Calculated properties

| compound | symmetry | lab value | method | result |
|---|---|---|---|---|
| CdI2 | P4_2/nmc | CdI2 (phase not stated): bulk modulus 17.4 GPa | r2SCAN+D3(BJ) | bulk modulus B0 13 GPa |
| ordered CdS0.5Se0.5 | P-6m2 | - | PBEsol+D3(BJ) | softest optical mode frequency at q = 0 (negative if unstable) 75.54 cm⁻¹ |
| NbMoRu6 | P4/mmm | - | PW91 | E_form -0.08 eV per atom |
| ordered W0.5Mo0.5SSe | P-6m2 | - | LDA | average volume per atom 18.1 Å^3/atom |